DFT results

With r2SCAN+rVV10, we obtain for the reaction MoO2Cl2 → MoOCl2* + O* at a full inhibitor layer of (dimethylamino)trimethylsilane (bound by SiMe3(NMe2) → SiC5H14N* + ½ H2; 2.0 per nm²) on bare (111) face of rhodium (0.99 nm² of surface per supercell) (remark: r2SCAN+rVV10's magnetism here may be an artefact; the inhibitors move aside, over an unknown barrier) a q<sub>Bader</sub> of the reacting Rh atom at the transition state of 0.24 e, a q<sub>Bader</sub> of the reacting Mo atom at the transition state of 1.83 e and a q<sub>Bader</sub> of the reacting O atom at the transition state of -0.88 e.